{"formula": "K2NaO4P", "sg": "I-4", "xc": "r2SCAN + spin-orbit coupling", "VB spin splitting [meV]": 0.00, "conduction-band spin splitting [meV]": 0.00}
{"formula": "zircon-type AsO4Y", "xc": "r2SCAN + spin-orbit coupling", "VB spin splitting [meV]": 0.00, "α (VB spin splitting) [eV Å]": 0.00, "conduction-band spin splitting [meV]": 0.00, "spin-splitting coefficient αCB [eV Å]": 0.00}
{"formula": "barium zinc phosphide BaZn2P2", "sg": "Pnma", "xc": "r2SCAN + spin-orbit coupling", "VB spin splitting [meV]": 0.00, "α (VB spin splitting) [eV Å]": 0.00, "conduction-band spin splitting [meV]": 0.00, "spin-splitting coefficient αCB [eV Å]": 0.00}
{"formula": "yttrium zirconium sulfide Y2ZrS5", "sg": "Pnma", "xc": "r2SCAN + spin-orbit coupling", "VB spin splitting [meV]": 0.00, "α (VB spin splitting) [eV Å]": 0.00, "conduction-band spin splitting [meV]": 0.00, "spin-splitting coefficient αCB [eV Å]": 0.00}
{"formula": "C6H18Cl2N2O2", "sg": "P-1", "xc": "r2SCAN + spin-orbit coupling", "VB spin splitting [meV]": 0.00, "α (VB spin splitting) [eV Å]": 0.00, "conduction-band spin splitting [meV]": 0.00, "spin-splitting coefficient αCB [eV Å]": 0.00}
{"formula": "K6H2ClF3", "sg": "C2/m", "xc": "r2SCAN + spin-orbit coupling", "VB spin splitting [meV]": 0.00, "α (VB spin splitting) [eV Å]": 0.00, "conduction-band spin splitting [meV]": 0.00, "spin-splitting coefficient αCB [eV Å]": 0.00}
{"formula": "C5H8ClNO3", "sg": "P212121", "xc": "r2SCAN + spin-orbit coupling", "VB spin splitting [meV]": 0.00, "conduction-band spin splitting [meV]": 0.00}
{"formula": "rubidium calcium lead bromide Rb3Ca2PbBr9", "sg": "P-3m1", "xc": "r2SCAN + spin-orbit coupling", "VB spin splitting [meV]": 0.00, "α (VB spin splitting) [eV Å]": 0.00, "conduction-band spin splitting [meV]": 0.00, "spin-splitting coefficient αCB [eV Å]": 0.00}